When a (20-23) grain boundary in ruthenium with oxygen occupying interstices 1 and 3 and replacing the host atom at the spacious site is calculated with LDA (VASP, on a learned potential's structure, mesh ang: 40), the segregation energy per defect is -1.81 eV and the boundary energy is -0.94 J/m².
When the Cu Σ19(331) GB with Si_Cu at the tight site is calculated with r2SCAN (our DFT code, relaxing), the segregation energy per defect is 0.175 eV, the boundary energy is 1.12 J/m², the excess volume is 1.15 Å and the specific resistance is 0.489 fΩ m².
We ran r2SCAN (our DFT code, on a learned potential's structure, mesh ang: 32) on a (20-23) GB in Ru with C inserted in interstice 3 and found that its segregation energy per defect is -0.648 eV.
We ran LDA (VASP, on a learned potential's structure, mesh ang: 48) on a Σ11(113) grain boundary in Cu with its tight atom taken out, in a 2-fold cell and found that its segregation energy per defect is -0.0054 eV and its boundary energy is 1.40 J/m².